{"compound": "orthorhombic MoRh4Ir", "space_group": "Cmmm", "method": "r2SCAN meta-GGA", "mean Bader basin volume (Mo) [Å³]": 11.8, "mean Bader basin volume (Rh) [Å³]": 14.2, "mean Bader basin volume (Ir) [Å³]": 15.6}
{"compound": "orthorhombic BaCrS3", "space_group": "Pnma", "method": "r2SCAN meta-GGA", "elastic constant (C11) [GPa]": 80.2, "elastic constant (C12) [GPa]": 23.1, "elastic constant (C13) [GPa]": 40.1, "elastic constant (C22) [GPa]": 80.8, "elastic constant (C23) [GPa]": 37.4, "elastic constant (C33) [GPa]": 79.5}
{"compound": "Li3NiCr3S8", "space_group": "R-3m", "method": "HSE06 hybrid DFT", "calculated band gap [eV]": 0.80}
{"compound": "tetragonal Na2HI", "space_group": "P4/nmm", "method": "r2SCAN meta-GGA", "electron mass (in the ab plane) [m_e]": 0.51, "electron mass (along c) [m_e]": 0.53}
{"compound": "orthorhombic MnPd2O6", "space_group": "Pnnm", "method": "HSE06 hybrid DFT", "calculated least direct gap [eV]": 1.34}
{"compound": "triclinic CuGa2Se3S", "space_group": "P1", "method": "r2SCAN meta-GGA", "magnetisation [T]": 0.031, "spin polarisation at Fermi level [%]": -27}
{"compound": "triclinic InSnF4", "space_group": "P-1", "method": "r2SCAN meta-GGA", "r2SCAN gap without the coupling [eV]": 2.31}
{"compound": "monoclinic Rb2Ce2VSe6", "space_group": "C2/m", "method": "r²SCAN+rVV10 shifted to the HSE06 gap", "calculated onset above band gap [eV]": 0.12, "onset of direct absorption at 10 per μm [eV]": 0.66, "direct absorption at 589 nm [per μm]": 17, "efficiency of an ideal solar cell 0.5 μm thick by direct absorption [%]": 0.4}
{"compound": "tetragonal CaMg2Ni2", "space_group": "I4/mmm", "method": "r2SCAN meta-GGA", "mean Bader charge (Ca) [e]": 1.37, "mean Bader charge (Mg) [e]": 1.37, "mean Bader charge (Ni) [e]": -2.06}
{"compound": "orthorhombic LuSCl", "space_group": "Pmmn", "method": "r²SCAN+rVV10", "quadrupole coupling size (S) [MHz]": 1.91, "highest NQR line (S) [MHz]": 1.01, "field gradient Vzz (Cl) [×10²¹ V/m²]": -4.45, "field gradient's asymmetry (Cl)": 0.59, "quadrupole coupling size (Cl) [MHz]": 8.79, "highest NQR line (Cl) [MHz]": 4.65}
{"compound": "monoclinic Rb2MnSc2Se6", "space_group": "C2/m", "method": "r²SCAN+rVV10", "site moments (Mn) [μB]": 3.34}
{"compound": "monoclinic Y2Te", "space_group": "C2/m", "method": "r²SCAN+rVV10", "mean Bader basin volume (Y) [Å³]": 24.2, "mean Bader basin volume (Te) [Å³]": 39.0}